Simulation summary

We ran r2SCAN on amorphous gallium zinc oxide (Ga:Zn = 5:1 in atomic ratio) with interstitial hydrogen (Ga–H–Ga bridge in charge state -1, bonds of 1.68 and 1.97 Å, min. H···O separation 2.40 Å) (remark: a learned potential made the glass; this method's wavenumbers just missed their lab check) and found that its highest harmonic wavenumber of H is 1557 cm-1 and its Bader charge of H is -0.49 e.
We ran HSE06 on r2SCAN geometries on an Cd atom inserted into amorphous Al$_2$O$_3$ (in charge state +2, E$_F$ = (E$_{VBM}$ + E$_{CBM}$)/2, averaged over the most favourable site per cell) (remark: not checked against measurements; a learned potential made the glass) and found that its solution energy (against a free Cd atom) is 0.04 eV.
When the reaction Sc(cyclo[C(CH2)CHCHCHCH])(MeCp)2* → Sc(MeCp)2* + cyclo[C(CH2)CHCHCHCH]* on Al/Sc-terminated Al3Sc(111) is calculated with optB88-vdW//rev-vdW-DF2 (remark: this method puts whole depositions too far uphill; a bond is so stretched that an adsorbate may be little more than its pieces), the reaction energy (each species adsorbed separately) is -0.30 eV.
When Os$_2$Al$_3$ in the amorphous state (melted and then quenched) is calculated with PBEsol (remark: a learned potential made the glass), the density is 10.3 g/cm³ and the volume change from the I4/mmm crystal with as many atoms (uncertain by 0.5 points or more) is 8.9 %.
When an Ir-for-Hf substitution (IrHf) in monoclinic hafnia (P2$_1$/c, No. 14) (net magnetization 0 μB (q = -5), 1 μB (q = -6), metastable geometry for q = -5) is calculated with HISS (remark: the same atoms are lower as another defect; an unsure charge correction; such barriers missed their lab check, and real ones can be far lower), the classical capture barrier from the configuration-coordinate curves (electron capture at charge -5) is 0.32 eV.
When a Ga atom (neighbours O at 1.84, 1.93, 1.94, 1.97 and 1.99 Å; nearest metal Ga at 3.02 Å; 2.48 Å from the defect) at interstitial H (charge +1; as a hydroxyl; nearest metals Ga at 2.5 Å, Ga at 2.5 Å, Ga at 2.7 Å, Ga at 3.3 Å and Ga at 3.5 Å) in amorphous InGaO_x (In/Ga = 1/2) is calculated with r2SCAN ΔSCF (remark: not checked against measurements; a learned potential made the glass; without the cell's charged background, about 0.2 eV higher per unit of positive charge), the core-level Ga 2p binding-energy shift (relative to its element's mean in the defect-free film) is 0.23 eV.
When MoO2Cl2 adsorbed on a full inhibitor layer of acetylacetone (enol) (bound by Hacac + NH2* → C5H7O2* + NH3; 3.4 per nm²) on a-Si$_3$N$_4$ with an areal density of 4.3 per nm² for NH$_2$ and 4.3 per nm² for NH (1.16 nm² surface unit cell) is calculated with transition-state theory on rev-vdW-DF2//r2SCAN+rVV10 (remark: not checked against measurements; one patch of a glass that a learned potential made; the slab has a lower form; with estimated vibrations), the Arrhenius activation energy of molecular desorption (400 °C) is 0.70 eV, the log10 of the rate constant of molecular desorption in s⁻¹ (250 °C) is 10.5, the log10 of the rate constant of molecular desorption in s⁻¹ (400 °C) is 12.1 and the log10 of the rate constant of molecular desorption in s⁻¹ (550 °C) is 13.0.
When the reaction Si(CH3)3(N(C(CH3)(NCH3))(CH3))* → Si(CH3)2(N(C(CH3)(NCH3))(CH3))* + CH3* on Cu(111) is calculated with harmonic transition-state theory on RPBE//rev-vdW-DF2 (remark: the reactant is unbound in this method, so this means little), the log10 of the forward rate constant in s⁻¹ (200 °C) is -12.8, the log10 of the forward rate constant in s⁻¹ (300 °C) is -8.6 and the log10 of the forward rate constant in s⁻¹ (400 °C) is -5.6.
We ran TASK on r2SCAN geometries on InP (F-43m) with Si on 3.7% of the P sites (7.3×10²⁰ cm⁻³) (periodic array of neutral dopants, at the undoped r2SCAN+rVV10 lattice, no spin-orbit coupling) (remark: not checked against measurements) and found that its number of free holes per dopant is 1.
When dissociative electron attachment to gas-phase AlCl2(OCH2CF3) producing AlCl2⁻ and OCH2CF3 is calculated with ωB97M-V//ωB97X-D3(BJ) (remark: not checked against measurements), the thermochemical threshold energy at 0 K is 2.66 eV.
When the reaction [C4H12NSi]H* + MoCl5 → [C4H12NSi]MoCl4* + HCl at a full inhibitor layer of bis(dimethylamino)dimethylsilane (bound by SiMe2(NMe2)2 + 2 H* → SiC4H13N* + C2H7N; 2.0 per nm²) on amorphous WO$_3$ slab with a surface OH density of 4.1 per nm², modeling the native oxide on tungsten (surface cell area 1.46 nm², p = 10 Pa) is calculated with transition-state theory on optB88-vdW//r2SCAN+rVV10 (remark: not checked against measurements; a product has no bond to the surface, and might desorb; one patch of a glass that a learned potential made; other bonds change too; the reference layer relaxed to a lower form; with estimated vibrations), the log10 of the net rate per site in s⁻¹, ignoring competing reactions (250 °C) is 3.9, the log10 of the net rate per site in s⁻¹, ignoring competing reactions (400 °C) is 3.2 and the log10 of the net rate per site in s⁻¹, ignoring competing reactions (550 °C) is 2.7.
When Mg at a substitutional site neighboring H at an interstitial site (Mg$_{C}$–H$_{i}$) in diamond (carbon) (charge +1, Cs but nearly C3v symmetry, atom: the defect's H, with 1 C and 1 Mg as neighbours) is calculated with r2SCAN, the on-site force constant (stiffest axis, with all other atoms held) is 59.8 eV/Å², the on-site force constant (middle axis, with all other atoms held) is 2.13 eV/Å², the on-site force constant (softest axis, with all other atoms held) is 1.80 eV/Å² and the harmonic zero-point energy with H less that with D is 95 meV.
We ran r2SCAN+rVV10 on CHF$_3$ adsorbed on the α-cristobalite SiO$_2$ (101) surface (4.9 single silanols nm⁻²) (molecularly adsorbed at 0.61 per nm²) (remark: this method missed its lab check) and found that its adsorption energy (negative if bound) is -0.33 eV.
When a Cl atom (bonded to Si) of intact adsorbed SiMe2Cl2 on pristine p(2×2)-reconstructed Si(100) with buckled dimers (surface concentration Γ = 0.85 nm⁻²) is calculated with r2SCAN ΔSCF on r2SCAN+rVV10 geometries (remark: its lab check passed, but had no case like this; at best metastable, as a reacted form is lower), the core-level Cl 2p3/2 binding energy (from the vacuum level of the adsorbate-free surface, calibrated to one measured line) is 205.72 eV.
When a free-standing slab model of the anatase (I41/amd) TiO$_2$ (112) surface containing 6 cation layers (2 N substituted for 3 O, 1× per 29 Å² surface cell on each side) is calculated with one-shot HSE06 on r2SCAN+rVV10 orbitals and geometries (remark: not checked against measurements), the surface energy (mean of both faces, relative to the crystal and free NH3 and H2O at 0 K) is 3.60 J/m², the energy change from the bare film (per 3 O replaced by 2 N, taking up NH3 and giving off H2O, negative if favorable) is 4.992 eV and the change in ionisation energy from the bare film (from the bulk band edge, mean of both faces) is -1.08 eV.
We ran B3LYP-D4/C-PCM on the first intermediate in the aqueous cleavage of the Si-As bond of Si(OH)3-AsH2 (a cluster model of arsenic-doped silicon) by HF (3 further explicit waters, etchant at 1 mol/L, associative path; at this point: adduct) and found that its Si-As distance (bond to the leaving group) is 2.397 Å, its Si-F distance (new bond) is 1.749 Å and its angle between the new bond and the bond to the leaving group is 88 degrees.
When the gas-phase reaction AlMe2(NHtBu) → AlMe2(NH2) + Me2C=CH2 is calculated with ωB97M(2)//PBE0-D3(BJ) (remark: not checked against measurements), the reaction enthalpy at 298 K is 59.7 kJ/mol.
We ran r2SCAN with a full core hole on an O atom (neighbours Ga at 1.84 Å (which has 4 O), In at 2.19 Å (6 O), In at 2.28 Å (6 O), Zn at 2.35 Å (5 O); 2.68 Å from the defect) at an O vacancy (charge +2; the missing O was bonded to 2 In and 1 Zn; nearest metals Zn at 2.2 Å, In at 2.3 Å, In at 2.7 Å, Zn at 3.2 Å and In at 3.3 Å) in amorphous multicomponent oxide with In, Ga and Zn cations in a mole ratio of 5:1:3 (broadening width 1 eV, energies corrected to reproduce the experimental peak in ZnO) (remark: not checked against measurements; a learned potential made the glass) and found that its peak cross-section of the O K-edge absorption (1st of 2 peaks) is 1.45 Mb and its peak cross-section of the O K-edge absorption (2nd of 2 peaks) is 0.66 Mb.
When a pair of neutral K and Rb atoms in vacuum (energy: CM frame, scattering: classical, potential: repulsive part, state: lowest found) is calculated with scalar-relativistic LDA (remark: not checked against measurements), the momentum-transfer cross section (at 100 eV) is 4.50 Å², the momentum-transfer cross section (at 300 eV) is 2.55 Å², the momentum-transfer cross section (at 1000 eV) is 1.21 Å² and the momentum-transfer cross section (at 3000 eV) is 0.582 Å².
When the surface reaction Ti(CH$_3$)(NH$_2$)Cl$_3$_ads → Ti(CH$_3$)Cl$_3$_ads + NH$_2$_ads at the N/Ti-terminated (100) surface of TiN is calculated with harmonic transition-state theory on RPBE//rev-vdW-DF2, the log10 of the forward rate constant in s⁻¹ (200 °C) is -0.1, the log10 of the forward rate constant in s⁻¹ (300 °C) is 2.1, the log10 of the forward rate constant in s⁻¹ (400 °C) is 3.6 and the log10 of the backward rate constant in s⁻¹ (300 °C, per site at unit coverages) is 3.9.
We ran transition-state theory on rev-vdW-DF2//r2SCAN+rVV10 on the reaction Be (adatom) + In (top layer) → Be (top layer) + In (adatom) (an adatom's exchange into the top layer) on clean InAs(110) (1.57 nm² cell) (remark: not checked against measurements) and found that its log10 of the rate constant of crossing the barrier in s⁻¹ (400 °C) is 11.2, its log10 of the rate constant of crossing the barrier in s⁻¹ (550 °C) is 11.5 and its log10 of the rate constant of crossing the barrier in s⁻¹ (700 °C) is 11.7.
We ran r2SCAN+rVV10//rev-vdW-DF2 on the IrAl(210) surface (Pm$\bar{3}$m, No. 221) (outer planes as cut: Ir/Al/Ir/Al at depths of 0.0/0.7/1.3/2.0 Å) (remark: not checked against measurements) and found that its surface energy (at mid-range chemical potentials) is 3.19 J/m².
We ran LDA on Lu-substituted wurtzite AlN (16.7% cation-site substitution) ((0001) layer biaxially strained by -1%, one Al$_{40}$Lu$_8$N$_{48}$ quasirandom cell, no configurational averaging) (remark: not checked against measurements) and found that its lattice constant a is 3.157 Å and its lattice constant c is 5.049 Å.
We ran DD-RSH-CAM on Mo at an interstitial site (Mo$_{i}$) in monoclinic gallium(III) oxide (remark: a lower state may be missing; less sure for a partly filled d or f shell; the host's gap may be too wide; this method missed its lab check) and found that its transition level above valence band (+5/+4) is 2.09 eV, its transition level below conduction band (+5/+4) is 3.65 eV, its transition level above valence band (+4/+3) is 3.71 eV, its transition level below conduction band (+4/+3) is 2.04 eV, its transition level above valence band (+3/+2) is 4.50 eV and its transition level below conduction band (+3/+2) is 1.24 eV.
When the reaction O-[C3H9Si]* + Mo(MeCp)(CO)2(NO) → O-Mo(CO)2(NO)* + [C3H9Si]MeCp (Mo(MeCp)(CO)2(NO) = dicarbonyl(methylcyclopentadienyl)(nitrosyl)molybdenum) at a full inhibitor layer of (dimethylamino)trimethylsilane (bound by SiMe3(NMe2) + H* → SiC3H9* + C2H7N; 2.7 per nm²), less one molecule per cell, on amorphous Al2O3 with 7.2 OH per nm² (1.11 nm² cell, gas at 10 Pa) is calculated with transition-state theory on rev-vdW-DF2//r2SCAN+rVV10 (remark: not checked against measurements; one patch of a glass that a learned potential made; the slab has a lower form; with estimated vibrations), the log10 of the rate constant of the reaction from the adsorbed state in s⁻¹ (250 °C) is -17.8.
We ran LAK on r2SCAN geometries on an O atom (bonded to 2 In, 1 Ga and 1 Zn; 2.81 Å from the defect) at interstitial H (charge -1; as H on metal; nearest metals Ga at 1.6 Å, Zn at 1.9 Å, Zn at 2.3 Å, In at 3.0 Å and Zn at 3.2 Å) in amorphous In-Ga-Zn oxide (In:Ga:Zn = 1:1:2) (remark: such values missed their lab check; a learned potential made the glass; usually not the lowest form at this charge; includes a lasting rearrangement of the glass) and found that its quadrupole coupling C_Q of ¹⁷O is -2.05 MHz.
When NaPt3O4 (Pm-3n) (r2SCAN structure) is calculated with r2SCAN + Boltzmann transport with a constant mean free path (remark: this method missed its lab check; the bands' parts of the mean Hall coefficient nearly cancel, so unequal scattering could change even its sign), the apparent carrier density from the size of the mean Hall coefficient at 295 K is 52.4 ×10²² cm⁻³ and the Hall mobility at 295 K per nm of mean free path is 0.0524 cm²/(V s).
When Sr-doped m-Hf$_{0.5}$Zr$_{0.5}$O$_2$ (P21/c), 3.12 cat% Sr, with 1.56% compensating O vacancies (unstressed, disorder represented by a single Zr$_{16}$Hf$_{15}$SrO$_{63}$ quasirandom cell) is calculated with HSE06 (remark: not checked against measurements), the calculated band gap (counting any defect levels) is 5.41 eV.
When the gas-phase oxidative addition CuCl + SiH2Cl2 → Cu(SiH2Cl)Cl2 is calculated with PW6B95-D3(BJ)//ωB97X-D3(BJ) (remark: the same calculation in ωB97M-V missed its lab check on transition metals' reaction enthalpies; a species has a lower, rearranged form; a species is a high-lying triplet, not what would really form), the reaction enthalpy at 298 K is 186.6 kJ/mol.
We ran HSE06 ΔSCF on r2SCAN+rVV10 geometries on a Cl atom (in Cl3Hf; bonded to Hf, and to La of the surface) of the adsorbed product of the step HfCl4 → HfCl3* + Cl* on bare hexagonal La$_2$O$_3$(0001) surface (surface concentration Γ = 0.83 nm⁻²) (remark: its lab check passed, but had no case like this; the product may have lower forms; a little less sure, as it converged slowly) and found that its core-level Cl 2p3/2 binding energy (from the vacuum level of the adsorbate-free surface, calibrated to one measured line) is 203.45 eV.
When an adatom of O on free-standing monolayer phosphorene is calculated with dielectric-dependent range-separated hybrid r2SCAN, the most stable charge with Fermi level in mid gap is 0.00 e and the only stable charge is 0.00 e.
When Si$_3$H$_8$ adsorbed on the Br-precovered Si-terminated C54-TiSi$_2$(111) surface (8.8 Br/nm²) (1.36 nm² surface supercell) is calculated with r2SCAN+rVV10//rev-vdW-DF2 (remark: the same calculation in rev-vdW-DF2 missed its lab check on clean surfaces; the surface itself rearranges; the layer rearranges into a lower form than its reference; it may split as it lands; the search may have missed a lower arrangement of the layer; may include a further rebuilding of the surface; the layer is metastable), the adsorption energy (negative if bound) is -0.33 eV.